{"compound": "CoMoSi", "space_group": "Pnma", "method": "the RPA on a reaction (on r²SCAN's orbitals)", "energy released on reaction with solid S (RPA) [eV per S atom]": 1.33}
{"compound": "Cu8Ga", "space_group": "I4/mmm", "method": "the RPA on a reaction (on r²SCAN's orbitals)", "energy released on reaction with solid S (RPA) [eV per S atom]": 1.21}
{"compound": "HfCuGa", "space_group": "P63/mmc", "method": "the RPA on a reaction (on r²SCAN's orbitals)", "energy released on reaction with solid S (RPA) [eV per S atom]": 2.53}
{"compound": "C15 Mo2Zr", "method": "the RPA on a reaction (on r²SCAN's orbitals)", "energy released on reaction with solid S (RPA) [eV per S atom]": 3.29}
{"compound": "CuNbSi", "space_group": "P4/nmm", "method": "the RPA on a reaction (on r²SCAN's orbitals, with some energies from r²SCAN)", "remark": "with the correction of another form of a product", "energy released on reaction with solid S (RPA) [eV per S atom]": 1.39}
{"compound": "CaCo2Si2", "space_group": "I4/mmm", "method": "the RPA on a reaction (on r²SCAN's orbitals)", "energy released on reaction with solid S (RPA) [eV per S atom]": 4.22}
{"compound": "Cu2P2Y", "space_group": "P-3m1", "method": "the RPA on a reaction (on r²SCAN's orbitals, with some energies from r²SCAN)", "remark": "with the correction of another form of a product", "energy released on reaction with solid S (RPA) [eV per S atom]": 1.73}
{"compound": "B19 MoRh", "space_group": "Pmma", "method": "the RPA on a reaction (on r²SCAN's orbitals)", "energy released on reaction with solid S (RPA) [eV per S atom]": 1.39}